Computed values

According to DFT (PBEsol), Sr2Ca6Ir in Fm-3m has an enthalpy of formation of -0.1 eV/atom.